compound	symmetry	system	functional	calculated band gap [eV]	measured
MoAs2 (molybdenum diarsenide)	Cmc21	at 3 GPa	HSE06	0.00	MoAs2 (C2/m) at ambient pressure: band gap 0 eV (a metal, no gap)
Mg2Y6N	Fm-3m	-2.4% biaxial strain in the (001) plane	LDA	0.00	-
Bi2Te3 (bismuth telluride)	Fdd2	-1% biaxial strain in the (100) plane	r2SCAN	0.37	unstrained Bi2Te3 (tetradymite-type, R-3m): band gap 0.13 eV (300 K)
L12 TaCo3	-	-	LDA	0.00	-
GeCPb6	Cmm2	-	PBEsol	0.00	-
orthorhombic germanium monosulfide	Pnma	-	PBE0-1/3	2.89	band gap 1.65 eV
ordered Ga0.25Al0.75P0.5Sb0.5	Cm	+2% biaxial strain in the (001) plane	DD-r2SCANH	0.95	-
Gd2BiO2	I4/mmm	-	HSE06	0.00	-
AuAlSe2	R3m	-	HSE06	0.00	-
ordered Sn0.5Ge0.5Sc2Te4	R3m	-	HSE06	1.20	-
BAl2P2As	P3m1	-	HSE06	1.72	-
BaMgAg2V2O8	P-3	-1.6% uniaxial strain along [0001]	HSE06	4.42	-